DFT results

Calculations on the Ga-Y pair (Ga$_\text{Al}$–Y$_\text{Al}$) in alpha-Al$_2$O$_3$ (R-3c, No. 167) (charge -1, spin 1/2, about C1 symmetry, nucleus: Ga with 4 O at 1.88 to 2.23 Å, part of the defect and with the most spin) with r²SCAN on HSE06 geometries (remark: this charge is never the stable one; the isotropic part lacks core polarization; in a test radical the isotropic part was over 25% off the all-electron value) yield a ⁶⁹Ga isotropic hyperfine coupling of 7165 MHz and a ⁶⁹Ga anisotropic hyperfine parameter b (A∥ = a + 2b) of 38.3 MHz.

Calculations on H$_\text{i}$ migration in TiTaN$_2$ (I4$_1$/amd, No. 141) (without tunneling correction, fastest direction, parallel to the (001) plane) with PBEsol + harmonic transition-state theory on rescaled r²SCAN geometries and vibrations (remark: not checked against measurements; the real crystal is probably full of vacancies, unlike this ideal one; most of the impurity would be trapped at vacancies, so a measured diffusivity would be lower) yield a log10 diffusivity (m²/s, T = 100 °C) of -14.3, a log10 diffusivity (m²/s, T = 400 °C) of -10.8, a log10 diffusivity (m²/s, T = 800 °C) of -9.2, an Arrhenius activation energy E$_a$ of diffusion at 400 °C of 0.59 eV and a common logarithm of the diffusion frequency factor D₀ in m²/s at 400 °C of -6.4.

Calculations on the gas-phase dissociation WCl5(NEt2)⁺ → WCl5⁺ + NEt2 with ωB97M-V//ωB97X-D3(BJ) (remark: not checked against measurements; the ion is at best metastable) yield a reaction energy for dissociation at 0 K of 2.13 eV.

With rev-vdW-DF2, we obtain for an ordered monolayer of the amine C18H39N (R-NH2 → RNH2*, R = octadecyl) on bare wurtzite ZnO(10-10) (grafting density 2.98 molecules/nm², 1 per simulation cell) (remark: this kind of calculation missed its lab check; such changes were mostly too negative) a work function shift ΔΦ on coating (vacuum-level step, excluding band bending) of -2.04 eV.

With DFT (r2SCAN), we obtain for wurtzite Zn$_{0.67}$Mg$_{0.33}$O doped with Sc (8.33% of cation sites), charge-compensated by cation vacancies (4.17% of cation sites) (zero stress, single Zn$_{26}$Mg$_{16}$Sc$_4$O$_{48}$ SQS, homogeneous polarization switching via the nonpolar h-BN-like phase) a P$_s$ = ΔP/2 along the c axis of 66.0 μC cm⁻².

With LAK on r²SCAN geometries, we obtain for a Ga atom (with a share of the trapped electrons; neighbours O at 1.86, 1.94, 1.97 and 2.02 Å; nearest metal Ga at 2.60 Å; 1.61 Å from the defect) at an O vacancy (charge 0; the missing O was bonded to 3 Ga; nearest metals Ga at 1.4 Å, Ga at 1.6 Å, Ga at 2.0 Å, Ga at 2.8 Å and Zn at 3.1 Å) in amorphous Ga-Zn oxide (Ga:Zn = 5:1) (remark: such values missed their lab check; a learned potential made the glass) a NQCC C_Q for Ga-71 of 11.0 MHz and an asymmetry parameter of the nuclear quadrupole interaction of 0.37.

With ωB97M-V/SMD//B3LYP-D4, we obtain for Si–O bond cleavage in the silicon oxynitride cluster model Si(NH$_2$)$_3$-OSiH$_3$ by H$_2$PO$_4$⁻ in aqueous solution (3 additional explicit water molecules, 1 M etchant, associative mechanism) (remark: this method missed its lab check) an E$_{el}$(reactant complex) − E$_{el}$(separated reactants) of -48.6 kJ/mol, a ΔE$_{el}$(separated reactants → TS1, Si–O formation + H transfer) of -29.3 kJ/mol, a relative electronic energy of the first intermediate (adduct, separated reactants = 0) of -85.5 kJ/mol, an electronic energy change from the isolated reactants to transition state 2 (hydrogen transfer) of -74.9 kJ/mol, an electronic energy of the second intermediate (adduct) relative to the isolated reactants of -107.9 kJ/mol and an electronic energy ΔE of the third TS (transfer of H) measured from the isolated reactants of -68.3 kJ/mol.

With LAK on r²SCAN geometries, we obtain for an O atom (bonded to 4 Zn; 3.18 Å from the defect) at an O vacancy with one H 3.2 Å away (charge -1; as H on metal; the missing O was bonded to 4 Zn; the metals nearest to the vacant site are Zn at 1.5 Å, Zn at 1.6 Å, Zn at 2.0 Å, Zn at 2.7 Å and Zn at 3.2 Å) in amorphous In-Zn oxide (In:Zn = 1:3) (remark: such values missed their lab check; a learned potential made the glass; it may ionize in a larger cell; metals trap two of the electrons, and in HSE06 such forms are almost never as stable as charge +1) a ¹⁷O NMR quadrupolar coupling parameter C_Q of -2.39 MHz.

With DFT (r2SCAN), we obtain for an O atom (bonded to 2 In and 1 Ga; 2.87 Å from the defect) (the higher in shift of 2 such) at interstitial H (charge -1; as H on metal; nearest metals Ga at 1.6 Å, In at 2.1 Å, In at 2.6 Å, In at 3.2 Å and In at 3.5 Å) in amorphous indium-gallium oxide (2:1 In:Ga) (remark: not checked against measurements; a learned potential made the glass; usually not the lowest form at this charge; without the cell's charged background, about 0.2 eV higher per unit of positive charge; with the core hole its sign may differ) an initial-state oxygen 1s core-electron binding energy minus its mean value in the film without defects of -0.05 eV and an initial-state O 1s core-level shift (CLS) from the same atom's binding energy in the pristine structure of -0.11 eV.

With optB88-vdW on rev-vdW-DF2 geometries, we obtain for an ordered monolayer of the thiol C11H25NS (R-SH → RS* + ½ H2, R = 11-aminoundecyl) on bare (110) surface of NiAl (grafting density 4.33 molecules/nm², 1 per simulation cell) (remark: this kind of calculation missed its lab check; such changes were mostly too negative; noisy by about 0.05 eV) a WF shift vs. uncoated substrate of -2.43 eV.

Calculations on an In atom (bonded to 5 O at 2.03 to 2.47 Å) in amorphous 1:3:2 indium-gallium-zinc oxide (melt-quench model no. 6, without defects) with DFT (r2SCAN) (remark: such values missed their lab check, which had only other elements; a learned potential made the glass) yield a ¹¹⁵In NMR quadrupolar coupling parameter C_Q of -380 MHz and an asymmetry parameter of the nuclear quadrupole interaction of 0.54.

Calculations on SiH3SiH2SiH2 adsorbed on Si-terminated PtSi(011) (axes b < a < c) precovered with 3.8 CH2CHCH2 per nm² (surface cell area 1.58 nm²) with r²SCAN+rVV10//rev-vdW-DF2 (remark: the same calculation in rev-vdW-DF2 missed its lab check on clean surfaces) yield a formation energy referenced to gas-phase SiH$_4$ and H$_2$ of -0.57 eV and a ΔE$_{ads}$ relative to the clean surface (positive = weaker adsorption) of 0.62 eV.

Calculations on inward diffusion of B at the Cu(110) surface (1.8 B atoms/nm², from its most stable site up to 2.15 Å deep to that 2.15 to 4.3 Å deep) with r²SCAN+rVV10 on rescaled rev-vdW-DF2 geometries (remark: not checked against measurements; a host atom moved far off its site) yield a zero-point-exclusive overall barrier height of 1.08 eV.

With DFT (PBEsol), we obtain for the band of the Si-Cl stretch of Cl bonded to Si (one mode per cell) on Si(111), with one Cl on each top Si atom (1.2 nm² cell) (remark: not checked against measurements; rough, from few k-points) an in-plane IR intensity per cell (x + y) of 0.0 km/mol.

Calculations on the Li-Sc pair (Li$_\text{Ga}$–Sc$_\text{Ga}$) in GaN (charge -1, spin 1/2, about C1 symmetry, nucleus: Li with 4 N at 1.95 to 2.36 Å, part of the defect, 2.36 Å from the atom with the most spin) with r²SCAN on HSE06 geometries yield a ⁷Li Fermi contact coupling A$_{iso}$ of -7.64 MHz, a dipolar HFCC A$_{dip}$ of ⁷Li (A∥ = A$_{iso}$ + 2A_dip) of 2.45 MHz, a ⁷Li quadrupolar coupling constant C$_Q$ of -0.36 MHz and a net spin within the atom's Voronoi cell of 0.018 electrons.

Calculations on the Cl-Ga pair (Cl$_\text{O}$–Ga$_\text{Zr}$) in monoclinic ZrO$_2$ (P2$_1$/c, No. 14) (charge -1, spin 1/2, on the O site with 3 Zr at a mean 2.09 Å, about C1 symmetry, nucleus: Zr with 7 O at 2.05 to 2.30 Å, 5.64 Å from the atom with the most spin) with hybrid DFT (HSE06) (remark: not checked against measurements; this charge is never the stable one) yield an e²qQ/h (⁹¹Zr) of -26.1 MHz and a nuclear quadrupole coupling asymmetry η of 0.23.